DFT results

Crystal	Space group	Theory	Remark	Energy relative to the composition-weighted average of Na2SrO2 and Li2SrO2 in their P-3m1 forms [meV atom⁻¹]
monoclinic NaLi3Sr2O4	Cm	RPA@r2SCAN	doubtful: it includes the strain energy of another functional's geometry	24.40